Calculated properties

- α-quartz silicon(IV) oxide, Cu–Hf defect pair (Cuᵢ–Hf_Si), charge 0, spin 1/2, about C1 symmetry, nucleus: Si with 4 O at 1.59 to 1.62 Å, 4.72 Å from the atom with the most spin: DFT-HSE06 (remark: this charge is never the stable one; the isotropic part lacks core polarization) ²⁹Si A-tensor principal component of least magnitude -6.78 MHz, ²⁹Si A-tensor principal component of second-largest magnitude -6.94 MHz, largest-magnitude principal value of the ²⁹Si hyperfine tensor -7.90 MHz
- β-Si3N4 (P63/m), Cd on Si's site, charge -1, spin 1/2, about Cs symmetry, nucleus: Si with 4 N at 1.72 to 1.73 Å, 1.73 Å from the atom with the most spin, the lower in isotropic coupling's size of 2 such: DFT-HSE06 (remark: the isotropic part lacks core polarization) ²⁹Si A-tensor principal component of least magnitude 27.3 MHz, ²⁹Si A-tensor principal component of second-largest magnitude 27.5 MHz, largest-magnitude principal value of the ²⁹Si hyperfine tensor 29.0 MHz
- 4H-carborundum, Re at the Si position (Re_Si), 4H polytype, charge +1, spin 1, on the quasi-cubic site of Si, about C3v symmetry, nucleus: Si with 4 C at 1.87 to 1.91 Å, 3.09 Å from the atom with the most spin, mean of 3 alike: DFT-HSE06 (remark: the isotropic part lacks core polarization) ²⁹Si A-tensor principal component of least magnitude -25.2 MHz, ²⁹Si A-tensor principal component of second-largest magnitude -25.7 MHz, largest-magnitude principal value of the ²⁹Si hyperfine tensor -32.3 MHz
- Si (elemental silicon), S–Pt defect pair (S_Si–Pt_Si), charge 0, spin 1, about C3v symmetry, nucleus: Si with 4 Si at 2.35 to 2.36 Å, 5.81 Å from the atom with the most spin, mean of 3 alike: DFT-HSE06 (remark: the ground state is unsure; sensitive to the k-mesh; the isotropic part lacks core polarization) ²⁹Si A-tensor principal component of least magnitude -5.28 MHz, ²⁹Si A-tensor principal component of second-largest magnitude -5.33 MHz, largest-magnitude principal value of the ²⁹Si hyperfine tensor -6.80 MHz
- zinc-blende SiGe (F4̄3m), vanadium at an interstitial site, an ordered alloy, charge 0, spin 1/2, about C3v symmetry, nucleus: Si with 4 Ge at 2.39 to 2.48 Å and 1 V at 2.43 Å, 2.43 Å from the atom with the most spin, mean of 3 alike: DFT-HSE06 (remark: the ground state is unsure; the isotropic part lacks core polarization) ²⁹Si A-tensor principal component of least magnitude 73.8 MHz, ²⁹Si A-tensor principal component of second-largest magnitude 74.8 MHz, largest-magnitude principal value of the ²⁹Si hyperfine tensor 79.5 MHz